Compound  System  Functional  Remark  Hf 4f7/2 CLS relative to the substrate component [eV]  Initial-state term of ΔE_B(Hf 4f7/2) relative to the substrate line [eV]  Hf 4f7/2 final-state shift vs. the substrate line [eV]
hydroxylated m-HfO2(-111) slab with 2.3 singly coordinated and 2.3 bridge-bonded OH groups per nm² of surface  surface Hf atom (bonded to 6 O, and to N of the adsorbate; 1.8 Å below the adsorbate-free surface's top heavy atom) beside the adsorbed product of the step O-Hf(NEtMe)3* → O-HfH(NEtMe)2* + MeN=CHMe (earlier: Hf(NEtMe)4 binds at O-H and loses NEtMe as HNEtMe), coverage 0.76 per nm²  r2SCAN ΔSCF on r2SCAN+rVV10 geometries  its lab check passed, but had no case like this; the product may have lower forms; less sure for a transition metal in a compound  0.03  0.05  -0.02